Q: What does rev-vdW-DF2//r²SCAN+rVV10 give for the reaction InMe3 → InMe2* + Me* (InMe3 = trimethylindium) on amorphous HfO₂ with 6.7×10¹⁴ OH/cm² (1.19 nm² supercell) (remark: r2SCAN+rVV10 missed its lab check on barriers; one patch of a glass that a learned potential made; the saddle may be that of another motion)?
A: The surface reaction barrier starting from the adsorbed state is 0.40 eV and the transition-state energy relative to the separated reactants is -0.55 eV.

Task: estimate the DFT (r2SCAN) result for an O atom (bonded to 1 Ga and 2 Zn; 2.81 Å from the defect) at an O vacancy holding one H (charge +1; as H on metal; the missing O was bonded to 1 In, 1 Ga and 2 Zn; nearest metals Ga at 1.9 Å, Zn at 2.3 Å, Zn at 2.4 Å, In at 2.5 Å and Zn at 3.2 Å) in amorphous InGaZnO4 (remark: such values missed their lab check; a learned potential made the glass; the sign means little, as η is near 1).
Answer: C_Q(¹⁷O) -4.59 MHz and η (EFG) 0.90

Task: estimate the CCSD(T)//ωB97X-D3(BJ) result for the gas-phase dissociation SnClI3 → SnClI2 + I (remark: not checked against measurements).
Answer: energy required to break the bond at T = 0 K 2.30 eV

Q: What does r²SCAN+rVV10 give for single Ti atom on defective monolayer h-BN (free-standing, 4-atom vacancy: one N and its three first neighbours) (remark: this method missed its lab check)?
A: The −ΔE_ads at the most stable site, relative to the free atom is 11.71 eV, the adsorption energy at the most stable site relative to bulk Ti, negative if more stable than the bulk is -6.84 eV and the energy of the lowest-energy site referenced to the adatom on the pristine sheet is -10.88 eV.

Task: estimate the transition-state theory on r²SCAN+rVV10 result for the reaction Si-O + H2O → Si-OH + H-O of one molecule with one Si-O bond in organosilicate glass (SiCOH) with one methyl group to three Si (modelled as Si30C10O55H30) (at one 1.6 Å bond picked as typical, with the attacked Si bonded to 4 O, and the leaving O to 2 Si at an angle of 164° to the bond) (remark: not checked against measurements; the glass is a bond-switching model; may be several orders of magnitude too high; a higher saddle may lie on the way; no tunnelling or back reaction).
Answer: log10 rate coefficient (s⁻¹, molecule already at the bond, 25 °C) -20.3 and log₁₀ k_eff (effective rate per bond in s⁻¹, equilibrium with 1 bar gas, 25 °C) -21.7

As measured, ZrSi2 (Cmcm) has a work function of 3.9 eV (approximate mid-value of reported values).
Task: estimate the r²SCAN+rVV10//rev-vdW-DF2 result for the (011) surface of zirconium disilicide (Cmcm, No. 63) (outer planes as cut: Si/Zr/Si2/Zr at depths of 0.0/0.2/0.7/1.2 Å, axes: 3.7 × 14.8 × 3.7 Å) (remark: not checked against measurements; the surface reconstructs far from this termination).
Answer: work function φ 3.81 eV

Task: estimate the optB88-vdW//rev-vdW-DF2 result for the reaction Ni(iPr-amd)* → Ni(CH3CH(CH3)NC(CH3)NC(CH3)CH3)* + H* on Al/Ni-terminated NiAl(110) (iPr-amd: N,N'-diisopropylacetamidinate) (remark: the same calculation in rev-vdW-DF2 missed its lab check).
Answer: forward activation barrier from the adsorbed reactant 1.39 eV

Q: What does hybrid DFT (HSE06) give for near-interface oxygen vacancy in a-HfO₂/a-InGaZn₄O₇ (distance to interface 2 = 2.9 Å, in a-InGaZn₄O₇, nearest neighbors 1 × Ga, 3 × Zn) (remark: one site in one model)?
A: The total spin magnetisation in charge state +2 is 0.00 Bohr magnetons and the R_min(Zn-Zn) across the vacancy (charge +2) is 3.45 angstrom.

Q: What does rev-vdW-DF2//r²SCAN+rVV10 give for the etch step *MoOF2 + *F → MoOF3(g) (the Mo is an adatom, and takes F from the terrace) on Mo(110) with 8.0 F per nm² on its terrace (1.12 nm² cell) (remark: not checked against measurements; a structure isn't fully relaxed)?
A: The forward activation energy, relative to the initial state (IS) is 0.50 eV and the Ea,rev (from the adsorbed products) is 0.20 eV.

Q: What does DFT (r2SCAN) give for Zn on Ru's site in B2 RuAl (Pm-3m) (remark: not checked against measurements)?
A: The relaxation volume ΔV_rel is 1.7 Å³, the biaxial strain coefficient of the formation energy, (001) plane, tensile strain positive is -25 meV/% and the strain derivative of the defect formation energy under uniaxial tension along [100] is -9 meV/%.

Q: What does r²SCAN+rVV10 give for the initially clean β-Si₃N₄(10-10) surface after adsorption of 6.8 HCl molecules per nm² (1.32 nm² surface cell) (remark: a rebuilt layer, which a real surface needn't reach)?
A: The Q_Bader (mean) of added Cl bound to 1 Si is -0.78 e and the average Cl–Si distance for added Cl with 1 bonded Si neighbours is 2.058 angstrom.

Task: estimate the PBE0-D3(BJ)//ωB97X-D3(BJ) result for the RhCl₂ + CH₃Cl abstraction channel of the gas-phase RhCl₃ + CH₃ reaction (remark: the same calculation in ωB97M-V missed its lab check on transition metals' reaction enthalpies; a ground state's spin is unsure).
Answer: H(products) − H(reactants) at 298 K -157.2 kJ mol⁻¹

Q: What does rev-vdW-DF2 give for the band of the antisymmetric Si-Cl stretch of Cl bonded to Si (2 modes per cell) at the reacting site after the step SiCl2(g) + Cl* → SiCl3* (at a surface Ge atom next to Ge) on Cl-passivated Si(001)-2×1 (cell area 2.4 nm²) (remark: the product may have lower forms)?
A: The harmonic vibrational frequency (intensity-weighted average) is 568 1/cm.

Q: What does DFT (r2SCAN) give for an O atom (neighbours Ga at 1.82 Å (which has 4 O), Zn at 1.97 Å (4 O), In at 2.15 Å (6 O); 2.62 Å from the defect) at an O vacancy holding one H (charge -1; as H on metal; the missing O was bonded to 1 In, 1 Ga and 1 Zn; nearest metals In at 2.0 Å, Zn at 2.1 Å, Ga at 2.6 Å, Ga at 3.2 Å and Zn at 3.5 Å) in amorphous oxide with a metal composition of In:Ga:Zn = 1:2:1 (remark: not checked against measurements; a learned potential made the glass; metals trap two of the electrons, and in HSE06 such forms are almost never as stable as charge +1; includes a lasting rearrangement of the glass; without the cell's charged background, about 0.2 eV higher per unit of positive charge; with the core hole its sign may differ)?
A: The initial-state contribution to the O 1s binding energy shift from the average over O atoms in the defect-free film is -0.13 eV and the initial-state chemical shift of the O 1s XPS binding energy from the same atom's defect-free value is -0.43 eV.

Task: estimate the r²SCAN-D4//ωB97X-D3(BJ) result for the gas-phase reaction Hf(CH3)2Cp2 + Si(O)(OSiH3)3 → Hf(CH2)(CH3)Cp2 + Si(OH)(OSiH3)3 (second reactant: a molecular model of a non-bridging oxygen, which is an Si-O radical; surface modeled: silica) (remark: not checked against measurements).
Answer: H(products) − H(reactants) at 298 K -101.4 kJ mol⁻¹

Task: estimate the r²SCAN ΔSCF on r²SCAN+rVV10 geometries result for a C atom (bonded to H, C and N; C-C 1.36 Å, C-N 1.38 Å) of intact adsorbed imidazole on (2×2)-O_hcp/Ru(0001) at θ_O = 0.25 (coverage = 0.99/nm2) (remark: not checked against measurements).
Answer: core-level C 1s binding-energy shift (relative to C bonded to H, C and N in gaseous imidazole, 1.37 and 1.37 Å from its heavy neighbours, after adding the adsorbate-free surface's work function) -0.35 eV, initial-state part of the C 1s shift (relative to C bonded to H, C and N in gaseous imidazole, 1.37 and 1.37 Å from its heavy neighbours, after adding the adsorbate-free surface's work function) 1.86 eV and final-state (screening) part of the C 1s shift (relative to C bonded to H, C and N in gaseous imidazole, 1.37 and 1.37 Å from its heavy neighbours, after adding the adsorbate-free surface's work function) -2.21 eV

Task: estimate the DFT (r2SCAN) result for 3C-SiC:Ge (F-43m, 0.926% of Si sites, [Ge] = 4.5×10²⁰ cm⁻³) (neutral dopants arranged periodically, fixed undoped r2SCAN cell, without spin-orbit interaction) (remark: not checked against measurements).
Answer: calculated EC − EV of the undoped host 1.720 eV and calculated Eg between filled and empty bands (doped supercell, sampled k-points) 1.724 eV

Q: What does scalar-relativistic LDA give for the Nb–In pair (neutral atoms, isolated) (lowest electronic state found, head-on collision, vs. center-of-mass energy) (remark: not checked against measurements)?
A: The r_min(E = 1 eV) is 2.054 angstrom, the r_min(E = 3 eV) is 1.947 angstrom, the r_min(E = 10 eV) is 1.732 angstrom, the r_min(E = 30 eV) is 1.485 angstrom, the r_min(E = 100 eV) is 1.192 angstrom and the r_min(E = 300 eV) is 0.934 angstrom.

Task: estimate the transition-state theory on r²SCAN+rVV10 result for MoCl5 adsorbed on (101) face of α-cristobalite (SiO₂) bearing 4.9 silicon–hydrogen bonds per square nanometer (A = 1.63 nm², P = 10 Pa) (remark: not checked against measurements).
Answer: log10 of the equilibrium fractional coverage by the intact molecule at 250 °C, ignoring reactions -9.3

Task: estimate the transition-state theory on r²SCAN+rVV10 result for the reaction HfCl4 → HfCl3* + Cl* at a full inhibitor layer of butanethiol (bound by BuSH → C4H9S* + H*; 2.5 per nm²), less one molecule per cell, on bare (100) face of TiC (A = 1.21 nm², P = 10 Pa) (remark: not checked against measurements; the product can fall back, so it assumes a further step that takes 1 s; with estimated vibrations).
Answer: log10(net TOF / s⁻¹) at 150 °C, without competing reactions -13.7, log10(net TOF / s⁻¹) at 250 °C, without competing reactions -10.9 and log10(net TOF / s⁻¹) at 350 °C, without competing reactions -9.0

Task: estimate the one-shot HSE06 on r²SCAN+rVV10 orbitals and geometries result for an isolated slab with 2 metal-atom layers built from bulk P21/c Hf₀.₅Zr₀.₅O₂ in the (010) orientation (interleaved Hf and Zr atomic planes, adsorbate-free) (remark: this method missed its lab check; it may have no barrier to the lower form; only metastable; the k-mesh can miss a band edge).
Answer: depth of the bulk valence band maximum below the higher of the two surface vacuum levels 8.45 eV and ionization energy (IE) from the bulk VBM to the lower of the two faces' vacuum levels 8.20 eV

Task: estimate the HISS + transition-state theory with r²SCAN prefactors result for interstitial H in amorphous In-Zn oxide (In:Zn = 2:1) (168-atom sample no. 3) (remark: a learned potential made the glass; the activation energy is too high, to judge by measurements).
Answer: log10 of the defect diffusion coefficient in cm²/s for charge state +1 at 100 °C -25.9, log10 of the defect diffusion coefficient in cm²/s for charge state +1 at 200 °C -20.8, log10 of the defect diffusion coefficient in cm²/s for charge state +1 at 300 °C -17.5 and log10 of the defect diffusion coefficient in cm²/s for charge state +1 at 400 °C -15.2

Q: What does ωB97M-V/C-PCM//B3LYP-D4 with no outer waters give for the aqueous equilibrium [Zr(OH)4(H2O)2] + H4SiO4 ⇌ [Zr(H3SiO4)(OH)3(H2O)2] + H2O (ligand, in any protonation state: silicate) (remark: not checked against measurements, and ωB97M-V/SMD's mean absolute error on binding constants is 8.1 log units)?
A: The log10 equilibrium constant (25 °C) is 4.5.

Q: What does ωB97X-D3(BJ) give for gaseous ReO3F (name: fluorotrioxorhenium)?
A: The Hirshfeld charge q(Re) is 0.98 e, the Hirshfeld charge q(O) per atom is -0.27 e and the Hirshfeld charge q(F) is -0.17 e.

Task: estimate the r²SCAN+rVV10 result for the etch step CHF3(g) → CF2 (near the surface, with no covalent bond to it) + F (on 1 Ti) + H (on 1 O) (CHF3 breaking its C-F bond) on bare anatase TiO2(001) (1.28 nm² cell) (remark: not checked against measurements).
Answer: adsorption energy before reaction (negative if bound) -0.59 eV and ΔE from the separated reactants to the product -0.10 eV

Task: estimate the DD-PBE0 result for a peroxide O-O dimer (self-trapped holes, defect charge +2) in amorphous Ga-Zn-O (1:1 Ga:Zn) (on atoms within a few Å of an O site at the VBM, initial O–Zn bond lengths 1.91, 1.99, 2.02 and 2.05 Å) (remark: a learned potential made the glass; not checked against measurements, and a related check on crystals missed; one site in one model).
Answer: (2+/0) defect level below the bottom of the conduction band 2.99 eV and (2+/0) defect level above the top of the valence band 1.36 eV

Q: What does HSE06 on r²SCAN+rVV10 geometries give for rs-GaN with 33.3 cation% Yb (fully relaxed, single Ga₃₂Yb₁₆N₄₈ SQS) (remark: the same calculation in r2SCAN+rVV10 missed its lab check)?
A: The energy relative to the wurtzite phase is 457.3 meV per formula unit.

Task: estimate the harmonic transition-state theory on RPBE//rev-vdW-DF2 result for the reaction PO* → O* + P* on Si-terminated MnP-type RhSi(011) (axes b < a < c).
Answer: log10 of the rate constant of the forward reaction in s⁻¹ at 200 °C 3.1, log10 of the rate constant of the forward reaction in s⁻¹ at 300 °C 4.9, log10 of the rate constant of the forward reaction in s⁻¹ at 400 °C 6.2 and 300 °C reverse rate constant per site at unit coverages, log10(k/s⁻¹) 10.4

Q: What does B2GP-PLYP-D3(BJ)//ωB97X-D3(BJ) give for the gas-phase dissociative electron attachment e⁻ + MoCp(OMe) → MoCp + OCH3⁻ (remark: not checked against measurements)?
A: The thermodynamic threshold (T = 0 K) is 3.63 eV.

Q: What does optB86b-vdW give for a 4 ML WSe₂ film with an AbA-CaC-AbA-BcB stacking pattern (site order: bottom to top, uppercase = anion) (remark: not checked against measurements)?
A: The ΔV (electrostatic potential averaged over atomic sites, layer 2 − layer 1, counted from the bottom) is 57.1 mV, the ΔV (electrostatic potential averaged over atomic sites, layer 3 − layer 2, counted from the bottom) is -49.3 mV and the ΔV (electrostatic potential averaged over atomic sites, layer 4 − layer 3, counted from the bottom) is -58.3 mV.

Q: What does ωB97X-D3(BJ) give for gaseous SbH2(NEtMe)⁻ (doublet, anion of: (ethylmethylamido)dihydridoantimony) (remark: the ion is at best metastable)?
A: The zero-point energy EZP is 3.271 eV.

Q: What does r²SCAN+rVV10//rev-vdW-DF2 give for B2 on the mixed aluminum/cobalt-terminated CoAl (110) surface (remark: the same calculation in rev-vdW-DF2 missed its lab check; the surface itself rearranges; the slab's lower magnetic state isn't used)?
A: The formation energy w.r.t. BH₃(g) + H₂(g) is -1.03 eV.